DFT results

Mo₂Hf in P6₃/mmc | DFT (r2SCAN) | absorption cross section per unit volume of a small sphere in water from 400 to 700 nm: 9.6 μm²/μm³ | absorption cross section per unit volume of a small sphere in water from 700 to 1350 nm: 2.7 μm²/μm³
La2Pd8B in Amm2 | DFT (r2SCAN) | absorption cross section per unit volume of a small sphere in water from 400 to 700 nm: 15 μm²/μm³ | absorption cross section per unit volume of a small sphere in water from 700 to 1350 nm: 4.7 μm²/μm³
SrPt2Ge2 in I4/mmm | DFT (r2SCAN) | absorption cross section per unit volume of a small sphere in water from 400 to 700 nm: 29 μm²/μm³ | absorption cross section per unit volume of a small sphere in water from 700 to 1350 nm: 5.5 μm²/μm³
Ga₇Ti₃ in C2/m | DFT (r2SCAN) | absorption cross section per unit volume of a small sphere in water from 400 to 700 nm: 11 μm²/μm³ | absorption cross section per unit volume of a small sphere in water from 700 to 1350 nm: 4.3 μm²/μm³
Ga₅Au₂Ba in Immm | DFT (r2SCAN) | absorption cross section per unit volume of a small sphere in water from 400 to 700 nm: 12 μm²/μm³ | absorption cross section per unit volume of a small sphere in water from 700 to 1350 nm: 3.8 μm²/μm³
PbCaLi in P6̄m2 | DFT (r2SCAN) | absorption cross section per unit volume of a small sphere in water from 400 to 700 nm: 17 μm²/μm³ | absorption cross section per unit volume of a small sphere in water from 700 to 1350 nm: 4.8 μm²/μm³
BiZr₃ in P4/mmm | DFT (r2SCAN) | absorption cross section per unit volume of a small sphere in water from 400 to 700 nm: 15 μm²/μm³ | absorption cross section per unit volume of a small sphere in water from 700 to 1350 nm: 5.0 μm²/μm³
Ag₂Ca₂Si in Immm | DFT (r2SCAN) | absorption cross section per unit volume of a small sphere in water from 400 to 700 nm: 22 μm²/μm³ | absorption cross section per unit volume of a small sphere in water from 700 to 1350 nm: 4.1 μm²/μm³
AlGaNiFe in F4̄3m | DFT (r2SCAN) | absorption cross section per unit volume of a small sphere in water from 400 to 700 nm: 19 μm²/μm³ | absorption cross section per unit volume of a small sphere in water from 700 to 1350 nm: 4.4 μm²/μm³
Na2Au3TlAs2 in R-3m | DFT (r2SCAN) | absorption cross section per unit volume of a small sphere in water from 400 to 700 nm: 14 μm²/μm³ | absorption cross section per unit volume of a small sphere in water from 700 to 1350 nm: 3.3 μm²/μm³
AlZnDy in P6₃/mmc | DFT (r2SCAN) | absorption cross section per unit volume of a small sphere in water from 400 to 700 nm: 19 μm²/μm³ | absorption cross section per unit volume of a small sphere in water from 700 to 1350 nm: 6.5 μm²/μm³
GaIrCoFe in F4̄3m | DFT (r2SCAN) | absorption cross section per unit volume of a small sphere in water from 400 to 700 nm: 12 μm²/μm³ | absorption cross section per unit volume of a small sphere in water from 700 to 1350 nm: 6.2 μm²/μm³
Rh3Ir2Zn in P4/mmm | DFT (r2SCAN) | absorption cross section per unit volume of a small sphere in water from 400 to 700 nm: 8.2 μm²/μm³ | absorption cross section per unit volume of a small sphere in water from 700 to 1350 nm: 2.2 μm²/μm³
Zn₄Au₅Ca₂ in Immm | DFT (r2SCAN) | absorption cross section per unit volume of a small sphere in water from 400 to 700 nm: 25 μm²/μm³ | absorption cross section per unit volume of a small sphere in water from 700 to 1350 nm: 3.7 μm²/μm³
Pd₃AgS₄ in P4₂/m | DFT (r2SCAN) | absorption cross section per unit volume of a small sphere in water from 400 to 700 nm: 13 μm²/μm³ | absorption cross section per unit volume of a small sphere in water from 700 to 1350 nm: 4.8 μm²/μm³
PdCa₃Sr in Pm3̄m | DFT (r2SCAN) | absorption cross section per unit volume of a small sphere in water from 400 to 700 nm: 59 μm²/μm³ | absorption cross section per unit volume of a small sphere in water from 700 to 1350 nm: 6.7 μm²/μm³
Sc₈Te in P6̄2m | DFT (r2SCAN) | absorption cross section per unit volume of a small sphere in water from 400 to 700 nm: 21 μm²/μm³ | absorption cross section per unit volume of a small sphere in water from 700 to 1350 nm: 4.7 μm²/μm³
AgOsLa₂C in P4/mmm | DFT (r2SCAN) | absorption cross section per unit volume of a small sphere in water from 400 to 700 nm: 21 μm²/μm³ | absorption cross section per unit volume of a small sphere in water from 700 to 1350 nm: 6.0 μm²/μm³
Pd₇GeP₂ in I4/mmm | DFT (r2SCAN) | absorption cross section per unit volume of a small sphere in water from 400 to 700 nm: 19 μm²/μm³ | absorption cross section per unit volume of a small sphere in water from 700 to 1350 nm: 4.6 μm²/μm³
Sr3Cu4Zn2 in C2/m | DFT (r2SCAN) | absorption cross section per unit volume of a small sphere in water from 400 to 700 nm: 33 μm²/μm³ | absorption cross section per unit volume of a small sphere in water from 700 to 1350 nm: 5.1 μm²/μm³
La₃Rh₂C₂N₃ in I4/mmm | DFT (r2SCAN) | absorption cross section per unit volume of a small sphere in water from 400 to 700 nm: 11 μm²/μm³ | absorption cross section per unit volume of a small sphere in water from 700 to 1350 nm: 11 μm²/μm³
AlPtLu in Pnma | DFT (r2SCAN) | absorption cross section per unit volume of a small sphere in water from 400 to 700 nm: 19 μm²/μm³ | absorption cross section per unit volume of a small sphere in water from 700 to 1350 nm: 5.3 μm²/μm³
Zn₃HfSc₂ in P4/mmm | DFT (r2SCAN) | absorption cross section per unit volume of a small sphere in water from 400 to 700 nm: 16 μm²/μm³ | absorption cross section per unit volume of a small sphere in water from 700 to 1350 nm: 5.1 μm²/μm³
In₄PdIrBa₂ in Amm2 | DFT (r2SCAN) | absorption cross section per unit volume of a small sphere in water from 400 to 700 nm: 21 μm²/μm³ | absorption cross section per unit volume of a small sphere in water from 700 to 1350 nm: 6.5 μm²/μm³
BiAgEu in P6₃/mmc | r2SCAN+rVV10 | absorption cross section per unit volume of a small sphere in water from 400 to 700 nm: 12 μm²/μm³ | absorption cross section per unit volume of a small sphere in water from 700 to 1350 nm: 3.1 μm²/μm³
Ga₁₂PdLu₄ in Im3̄m | DFT (r2SCAN) | absorption cross section per unit volume of a small sphere in water from 400 to 700 nm: 11 μm²/μm³ | absorption cross section per unit volume of a small sphere in water from 700 to 1350 nm: 3.3 μm²/μm³
La2Mg3Pt2Al in Cm | DFT (r2SCAN) | absorption cross section per unit volume of a small sphere in water from 400 to 700 nm: 18 μm²/μm³ | absorption cross section per unit volume of a small sphere in water from 700 to 1350 nm: 5.7 μm²/μm³
Nb2Fe3Ir in P63/mmc | DFT (r2SCAN) | absorption cross section per unit volume of a small sphere in water from 400 to 700 nm: 11 μm²/μm³ | absorption cross section per unit volume of a small sphere in water from 700 to 1350 nm: 3.6 μm²/μm³
Ni2SnSb in P-6m2 | DFT (r2SCAN) | absorption cross section per unit volume of a small sphere in water from 400 to 700 nm: 15 μm²/μm³ | absorption cross section per unit volume of a small sphere in water from 700 to 1350 nm: 6.2 μm²/μm³
MnCr₄Ta₅ in P4/mmm | DFT (r2SCAN) | absorption cross section per unit volume of a small sphere in water from 400 to 700 nm: 8.8 μm²/μm³ | absorption cross section per unit volume of a small sphere in water from 700 to 1350 nm: 5.4 μm²/μm³
BiIn₈Mg₂ in P4/mmm | DFT (r2SCAN) | absorption cross section per unit volume of a small sphere in water from 400 to 700 nm: 5.4 μm²/μm³ | absorption cross section per unit volume of a small sphere in water from 700 to 1350 nm: 1.4 μm²/μm³
In₃MgSr₂ in Fmmm | DFT (r2SCAN) | absorption cross section per unit volume of a small sphere in water from 400 to 700 nm: 23 μm²/μm³ | absorption cross section per unit volume of a small sphere in water from 700 to 1350 nm: 4.2 μm²/μm³